* Fd-3m LaRh2(111) on P63mc BeO(0001)A: r2SCAN+rVV10 with HSE06 band edges (remark: this method failed a lab check: a barrier's change between two metals on one substrate) barrier height ΦBn 4.76 eV, barrier height ΦBp 4.83 eV
* Hf₅Sn₃ on a ZnO(0001̄) substrate: r2SCAN with HSE06 band edges (remark: this method failed its lab check) barrier height ΦBn 0.06 eV, barrier height ΦBp 2.44 eV